Calculations on Ag3Tl3Te4Se2 (space group C2/m) with PET-MAD-S 1.6 (machine-learned potential) yield an average volume per atom of 27 A^3/atom.
Calculations on HfMoCN (space group P31m) with DFT-LDA yield a density of electronic states g(E) within roughly 0.4 eV on either side of the Fermi level of 0.434 states/eV per atom.